First-principles data

A surface Zn atom (bonded to 2 F and O, and to F of the adsorbate; 1.1 Å below the adsorbate-free surface's top heavy atom) beside reacted F2 (split into 2 × F (on Zn)) on wurtzite ZnO(10-10) face after fluorination to 11.9 F atoms per nm² (θ = 0.75 nm⁻²) was studied in HSE06 ΔSCF on r2SCAN+rVV10 geometries (remark: its lab check passed, but had no case like this; the surface is metastable, as it has a lower form; other products may be lower), where its Zn 2p3/2 chemical shift referenced to the substrate's own Zn 2p3/2 line equals 1.14 eV.